HISS gives the (100) surface of NaAlSe2 (I4/mcm) (7.5 Å film) a calculated band gap of 3.96 eV. HSE06+D3 gives a sheet of TeS2 (C2) (1 layer) a calculated band gap of 2.67 eV. DFT-PBEsol predicts that Cu₂CaP₂(1 0 0) surface (#129) (6.0 Å film) has a calculated band gap of 0.00 eV. DFT-r2SCAN gives ordered SrMg₀.₈Zn₀.₂(1 0 1) surface (#123) (8.0 Å film) a calculated band gap of 0.00 eV. DFT-HSE06 predicts that BiIn₂S (#70) has a calculated band gap of 0.00 eV. DFT-HSE06 gives ordered HfAl₀.₅Ga₂.₅ (#65) a calculated band gap of 0.00 eV. HISS predicts that NbTa₂Hf₂C₅ (#139) has a calculated band gap of 0.00 eV. DFT-HSE06 predicts that Ga₂Al₄FeY₂ (#139) has a calculated band gap of 0.00 eV. DFT-PBEsol predicts that ordered Ta₀.₅Nb₀.₅W₀.₅Mo₀.₅(1 1 0) surface (#99) (6.8 Å film) has a calculated band gap of 0.00 eV. DFT-HSE06 predicts that In₃Mg₄(0001) surface (#176) (10.6 Å film) has a calculated band gap of 0.00 eV. HSE12s gives a sheet of TiCl₃ (#15) (1 layer) (remark: doubtful: the cells may differ in a second way, such as a distortion that only some of them made, so their differences needn't come from the stated change) a calculated band gap of 3.36 eV. DFT-HSE06 gives the (100) surface of Cu3InSe4 (I-42m) (5.6 Å film) a calculated band gap of 1.27 eV.